Simulation summary

We ran AM05 on the point defect Vac_V⁰ in potassium silver vanadium oxide KAg2VO4 [I-42m] (32-atom simulation cell) (remark: doubtful: the moment doesn't fit the electron count, so bands are partly filled on this k-mesh) and found that its net spin magnetic moment per cell is 3.884 μB and its highest spin moment of any atom is 0.523 μB.

We ran GAM on a neutral C interstitial in Sc2As [P-62m] (27-atom cell) and found that its density of states within about 0.4 eV of the Fermi energy is 0.944 states/eV per atom.

When K4OBr2 [I4/mmm] is calculated with evGW@r2SCAN, the calculated largest eigenvalue gap in the neighborhood of the Fermi level is 3.381 eV and the calculated energy of the lowest unoccupied state relative to the highest occupied state is 3.381 eV.

When the (010) surface of TiNbNi intermetallic [Ima2] (t_film = 12.1 Å) is calculated with optB88-vdW, the density of states within about 0.2 eV of the Fermi energy is 1.180 states/eV per atom.